Calculated properties

* Hf₂Se₃Te₃Ti (P3m1): MS-PBEl (remark: doubtful) density of states within about 0.4 eV of the Fermi level 0.252 states/eV per atom
* AgHfTa (P4/nmm), Ta-site Zr (Zr_Ta), 1 in 8: HSE12s density of states within about 0.4 eV of the Fermi level 0.698 states/eV per atom
* RuNi (P3m1): optB86b-vdW density of states within about 0.4 eV of the Fermi level 1.405 states/eV per atom
* La₃Sb₄Y (Cmmm): r2SCAN+SOC density of states within about 0.4 eV of the Fermi level 0.124 states/eV per atom
* PtPd9Ag2 (P4/mmm), Cd substituting for Ag, 1 in 4: vdW-DF3-opt2 density of states within about 0.4 eV of the Fermi level 1.308 states/eV per atom
* Ta2WAl (P4/mmm), Ge substituting for Al, 1 in 8: r²SCAN density of states within about 0.4 eV of the Fermi level 0.526 states/eV per atom
* fluorite-type PtSn₂, Pt-site Cu (Cu_Pt), 25% Cu: LDA+SOC (remark: doubtful) density of states within about 0.4 eV of the Fermi level 0.414 states/eV per atom
* CoNi2Cu5 (Pm), neutral Ni-on-Co antisite, 32-atom cell: r2SCAN+rVV10 density of states within about 0.4 eV of the Fermi level 0.664 states/eV per atom, spin polarisation near the Fermi level -49.34 %, net spin moment of the cell 10.05 μB, largest spin moment on one atom 2.052 μB
* NPdTi₂ (R3̄m): r²SCAN (remark: doubtful: the average over energy may be far from the value at the Fermi level itself, and can even change the other way) density of states within about 0.4 eV of the Fermi level 0.618 states/eV per atom
* Pt₂Sn₃ (P6₃/mmc), Pt-site Sc (Sc_Pt), 25% Sc: PBEsol density of states within about 0.4 eV of the Fermi level 0.402 states/eV per atom
* Sc2Pt2In (P4/mbm), neutral Pt vacancy, 30-atom cell: HSE06 density of states within about 0.4 eV of the Fermi level 0.497 states/eV per atom
* Ag3Zn4Al4 (P-1), neutral Zn-on-Al antisite (next to 4 Ag, 3 Al and 5 Zn), 33-atom cell: HSE06 density of states within about 0.4 eV of the Fermi level 0.265 states/eV per atom